Task: estimate the transition-state theory on optB88-vdW//r²SCAN+rVV10 result for the reaction Ru(EtCp)2 → C14H17Ru* + H* (by C-H scission, on the surface's metal atoms; Ru(EtCp)2 = bis(ethylcyclopentadienyl)ruthenium) at a full inhibitor layer of methanesulfonic acid (bound by MeSO3H → CH3SO3* + ½ H2; 5.6 per nm²) on bare TiN(100) (1.78 nm² cell, gas at 10 Pa) (remark: not checked against measurements; a surface atom is drawn up, over an unknown barrier; from a constrained structure, not a true saddle; its electronic state is in doubt; the final products' energy is unknown; with estimated vibrations).
Answer: log10 of the net rate per site in s⁻¹, ignoring competing reactions (150 °C) -69.9, log10 of the net rate per site in s⁻¹, ignoring competing reactions (250 °C) -56.7 and log10 of the net rate per site in s⁻¹, ignoring competing reactions (350 °C) -47.7

Q: What does HSE06-D3(BJ)//r²SCAN+rVV10 give for the reaction MoCl5 → MoCl4* + Cl* at a full inhibitor layer of 3-hexyne (bound by hexyne + H* → C6H11*; 2.7 per nm²), less one molecule per cell, on amorphous MoO3 with 4.1 OH per nm² (a model of molybdenum's native oxide) (1.46 nm² cell) (remark: not checked against measurements; its electronic state is in doubt; one patch of a glass that a learned potential made; the top may be a constrained point on the way into the layer)?
A: The transition-state energy (relative to the separated reactants) is -0.64 eV and the shift of the transition-state energy by the inhibitor (inhibited less uninhibited surface, each at its best site) is -0.21 eV.

Q: What does transition-state theory on optB88-vdW//r²SCAN+rVV10 give for HfCl4 adsorbed on a full inhibitor layer of FC6H4NH2 (bound by FC6H4NH2 + OH* → C6H5NF* + H2O; 3.3 per nm²), less one molecule per cell, on amorphous HfO₂ with 6.7 OH/nm² (in-plane cell area 1.19 nm²) (remark: not checked against measurements; one patch of a glass that a learned potential made; with estimated vibrations)?
A: The Arrhenius activation energy of molecular desorption (250 °C) is 2.52 eV, the log10 of the rate constant of molecular desorption in s⁻¹ (150 °C) is -11.9, the log10 of the rate constant of molecular desorption in s⁻¹ (250 °C) is -6.1 and the log10 of the rate constant of molecular desorption in s⁻¹ (350 °C) is -2.3.

Task: estimate the transition-state theory on rev-vdW-DF2//r²SCAN+rVV10 result for the reaction MoCp2H2 → MoH(C5H5)2* + H* (MoCp2H2 = bis(cyclopentadienyl)dihydridomolybdenum) at a full inhibitor layer of aniline (bound by aniline → C6H6N* + ½ H2; 2.7 per nm²) on W (110), bare (1.48 nm² slab cell, gas phase at 10 Pa) (remark: not checked against measurements; a higher saddle may lie on the way; a spectator ligand has slipped on or left its metal; assumes that the H is carried off; from a constrained structure, not a true saddle; other bonds change too; the inhibitors move aside, over an unknown barrier; the top may be a constrained point on the way into the layer; with estimated vibrations).
Answer: log10 of the net rate per site in s⁻¹, ignoring competing reactions (150 °C) -6.1, log10 of the net rate per site in s⁻¹, ignoring competing reactions (250 °C) -5.2 and log10 of the net rate per site in s⁻¹, ignoring competing reactions (350 °C) -4.5

Task: estimate the transition-state theory on r²SCAN+rVV10 result for the reaction MoOF3* + H2 → MoHOF2* + HF on (0001)-oriented AlN (uppermost Al sites ¾ NH₂, ¼ NH₃) with N-bound MoOF₃ left by HF elimination between MoOF₄ and a surface N-H group (1.00 nm² slab cell, gas phase at 10 Pa) (remark: not checked against measurements; the polar slab has an unscreened field; the precursor's own reaction is doubtful; the reference surface relaxed to a lower form).
Answer: log10 of the rate constant of desorption of the gaseous product in s⁻¹ (250 °C) 10.4 and log10 of the reaction probability per collision (250 °C) -16.0

Q: What does transition-state theory on HSE06-D3(BJ)//r²SCAN+rVV10 give for the reaction O-H* + Ru(tmm)(CO)3 → O-Ru(CO)3(tmm·H)* (Ru(tmm)(CO)3 = tricarbonyl(trimethylenemethane)ruthenium) at a full inhibitor layer of 3-hexyne (bound by hexyne + H* → C6H11*; 2.8 per nm²), less one molecule per cell, on wurtzite CoO(0001) with 5.7 bridging OH per nm² (a model of cobalt's native oxide) (1.40 nm² cell, gas at 10 Pa) (remark: not checked against measurements; the product can fall back, so it assumes a further step that takes 1 s; with estimated vibrations)?
A: The log10 of the net rate per site in s⁻¹, ignoring competing reactions (150 °C) is -19.2, the log10 of the net rate per site in s⁻¹, ignoring competing reactions (250 °C) is -18.2 and the log10 of the net rate per site in s⁻¹, ignoring competing reactions (350 °C) is -17.5.

Q: What does transition-state theory on optB88-vdW//r²SCAN+rVV10 give for tris(acetylacetonato)ruthenium adsorbed on a full inhibitor layer of (dimethylamino)trimethylsilane (bound by SiMe3(NMe2) → SiC5H14N* + ½ H2; 1.9 per nm²) on Ru (0001), bare (1.57 nm² slab cell, gas phase at 10 Pa) (remark: not checked against measurements; with estimated vibrations)?
A: The log10 of the equilibrium fractional coverage by the intact molecule, ignoring reactions (250 °C) is -5.0.

Q: What does RPBE//r²SCAN+rVV10 give for the reaction RuO4 → RuO3* + O* on Cu (110), bare (in-plane cell area 1.08 nm²) (remark: not checked against measurements)?
A: The reaction energy (from the separated reactants to the adsorbed products, with the surface annealed) is -2.12 eV.